Computed values

crystal	symmetry	system	theory	remark	P 2p XPS chemical shift relative to the defect-free host [eV]
zincblende gallium phosphide	#216	$\mathrm{V_{P}}$, charge -3, atom: P with 4 Ga at 2.32 to 2.42 Å, 3.9 Å from the defect	PBEsol ΔSCF on r2SCAN geometries	such values missed their lab check, which had only other elements; metastable, as the same atoms form a lower defect; one k-point can split like atoms by about 0.3 eV	-1.05